Rh–Cs pair (neutral atoms, isolated), lowest-energy state found, classical scattering from the repulsive branch, Rh incident on Cs at rest, as a function of laboratory energy | scalar-relativistic r2SCAN (remark: not checked against measurements) | S_n(E = 177 eV): 458 eV Å² | S_n(E = 532 eV): 920 eV Å² | S_n(E = 1774 eV): 1750 eV Å² | S_n(E = 5323 eV): 2850 eV Å²
Ti–Pd pair (neutral atoms, isolated), lowest-energy state found, classical scattering from the repulsive branch, Ti incident on Pd at rest, as a function of laboratory energy | scalar-relativistic r2SCAN (remark: not checked against measurements) | S_n(E = 145 eV): 235 eV Å² | S_n(E = 435 eV): 450 eV Å² | S_n(E = 1450 eV): 845 eV Å² | S_n(E = 4349 eV): 1300 eV Å²
an isolated pair of neutral Sr and Y atoms, lowest electronic state found, classical scattering by the repulsive part of the potential, Y striking Sr at rest, by laboratory energy | scalar-relativistic r2SCAN (remark: not checked against measurements) | S_n(E = 201 eV): 520 eV Å² | S_n(E = 604 eV): 947 eV Å² | S_n(E = 2015 eV): 1630 eV Å² | S_n(E = 6044 eV): 2540 eV Å²
H–Re pair (neutral atoms, isolated), lowest-energy state found, classical scattering from the repulsive branch, H incident on Re at rest, as a function of laboratory energy | scalar-relativistic r2SCAN (remark: not checked against measurements) | S_n(E = 101 eV): 1.28 eV Å² | S_n(E = 302 eV): 1.89 eV Å² | S_n(E = 1005 eV): 2.45 eV Å² | S_n(E = 3016 eV): 2.72 eV Å²
In–Ir pair (neutral atoms, isolated), lowest-energy state found, classical scattering from the repulsive branch, Ir incident on In at rest, as a function of laboratory energy | scalar-relativistic r2SCAN (remark: not checked against measurements) | S_n(E = 267 eV): 692 eV Å² | S_n(E = 802 eV): 1370 eV Å² | S_n(E = 2674 eV): 2640 eV Å² | S_n(E = 8022 eV): 4480 eV Å²
an isolated pair of neutral Mg and Pb atoms, lowest electronic state found, classical scattering by the repulsive part of the potential, Mg striking Pb at rest, by laboratory energy | scalar-relativistic r2SCAN (remark: not checked against measurements) | S_n(E = 112 eV): 86.7 eV Å² | S_n(E = 335 eV): 158 eV Å² | S_n(E = 1117 eV): 269 eV Å² | S_n(E = 3352 eV): 401 eV Å²
N–Cl pair (neutral atoms, isolated), lowest-energy state found, classical scattering from the repulsive branch, Cl incident on N at rest, as a function of laboratory energy | scalar-relativistic r2SCAN (remark: not checked against measurements) | S_n(E = 353 eV): 288 eV Å² | S_n(E = 1059 eV): 491 eV Å² | S_n(E = 3531 eV): 665 eV Å² | S_n(E = 10593 eV): 781 eV Å²
Tc–Hf pair (neutral atoms, isolated), lowest-energy state found, classical scattering from the repulsive branch, Hf incident on Tc at rest, as a function of laboratory energy | scalar-relativistic r2SCAN (remark: not checked against measurements) | S_n(E = 282 eV): 591 eV Å² | S_n(E = 847 eV): 1210 eV Å² | S_n(E = 2823 eV): 2430 eV Å² | S_n(E = 8469 eV): 4110 eV Å²
In–Ta pair (neutral atoms, isolated), lowest-energy state found, classical scattering from the repulsive branch, Ta incident on In at rest, as a function of laboratory energy | scalar-relativistic r2SCAN (remark: not checked against measurements) | S_n(E = 258 eV): 667 eV Å² | S_n(E = 773 eV): 1290 eV Å² | S_n(E = 2576 eV): 2470 eV Å² | S_n(E = 7728 eV): 4200 eV Å²
He–Cl pair (neutral atoms, isolated), lowest-energy state found, classical scattering from the repulsive branch, He incident on Cl at rest, as a function of laboratory energy | scalar-relativistic r2SCAN (remark: not checked against measurements) | S_n(E = 111 eV): 22.8 eV Å² | S_n(E = 334 eV): 32.6 eV Å² | S_n(E = 1113 eV): 36.1 eV Å² | S_n(E = 3339 eV): 31.3 eV Å²
an isolated pair of neutral Ru and Te atoms, lowest electronic state found, classical scattering by the repulsive part of the potential, Te striking Ru at rest, by laboratory energy | scalar-relativistic r2SCAN (remark: not checked against measurements) | S_n(E = 226 eV): 600 eV Å² | S_n(E = 679 eV): 1170 eV Å² | S_n(E = 2262 eV): 2170 eV Å² | S_n(E = 6787 eV): 3550 eV Å²
Ni–In pair (neutral atoms, isolated), lowest-energy state found, classical scattering from the repulsive branch, In incident on Ni at rest, as a function of laboratory energy | scalar-relativistic r2SCAN (remark: not checked against measurements) | S_n(E = 296 eV): 572 eV Å² | S_n(E = 887 eV): 1080 eV Å² | S_n(E = 2956 eV): 1950 eV Å² | S_n(E = 8869 eV): 3140 eV Å²